Computed values

When La<sub>4</sub>Sb<sub>3</sub>Te (space group #13) is calculated with r²SCAN+rVV10, the states at the Fermi level per eV per atom of its element (La 5d) is 0.45, the states at the Fermi level per eV per atom of its element (La 4f) is 0.066, the states at the Fermi level per eV per atom of its element (Sb 5s) is 0.001, the states at the Fermi level per eV per atom of its element (Sb 5p) is 0.071, the states at the Fermi level per eV per atom of its element (Te 5s) is 0.002 and the states at the Fermi level per eV per atom of its element (Te 5p) is 0.047.

We ran r²SCAN+U+rVV10 on FrNiBr3 (space group P63/mmc) and found that its net magnetic moment is 0.0 μB per atom.

When ScFeP (space group P-62m) is calculated with r2SCAN, the unscreened plasma energy of free electrons is 2.25 eV, the lowest plasmon is 18.94 eV, the sunlight absorbed by an opaque piece is 52 %, the daylight through a 10 nm film is 26 % and the mean interband ε2 from 800 to 2500 nm is 23.

We ran r2SCAN on K<sub>3</sub>Ir(CN)<sub>6</sub> (space group #60) and found that its electron mass (along b) is 1.9 m_e, its electron mass (along c) is 3.5 m_e and its electron mass (along a) is 4.0 m_e.

When CaZrIr<sub>2</sub>Al (space group #119) is calculated with r2SCAN, the nearest neighbours (Ir–Ir) is 2.55 Å, the nearest neighbours (Ir–Al) is 2.63 Å, the nearest neighbours (Zr–Ir) is 2.63 Å and the nearest neighbours (Ca–Ir) is 3.24 Å.

When Rb<sub>2</sub>BiPuSe<sub>4</sub> (space group #10) is calculated with r²SCAN+rVV10, the sizes of spin moments (with spin-orbit coupling, Pu) is 4.65 μB.

When Pt<sub>3</sub>Al<sub>7</sub> (space group #229) is calculated with r2SCAN, the bulk modulus is 139 GPa.

We ran r²SCAN+rVV10 on Hg<sub>2</sub>AsF<sub>3</sub> (space group #2) and found that its electrons per atom (filled shells, F 2p) is 5.2 and its band centre from the valence band top (filled shells, F 2p) is -6.51 eV.